DFT results

compound, space group, system, method, remark, isotropic hyperfine constant a(²⁹Si) [MHz], ²⁹Si dipolar hyperfine coupling T (A∥ = a_iso + 2T) [MHz]
4H-SiC, P63mc, "As on Si's site next to Cl on C's site, 4H polytype, charge +1, spin 1/2, on the hexagonal site of C and the hexagonal site of Si, about Cs symmetry, nucleus: Si with 4 C at 1.89 to 1.90 Å, 2.65 Å from the atom with the most spin", HSE06, the isotropic part lacks core polarization, 0.06, -1.42
diamond cubic Si, Fd-3m, "Pt on Si's site next to S on Si's site, charge +1, spin 1/2, about C1 symmetry, nucleus: Si with 4 Si at 2.35 to 2.36 Å, 5.94 Å from the atom with the most spin", r2SCAN on HSE06 geometries, the isotropic part lacks core polarization, -31.0, -4.50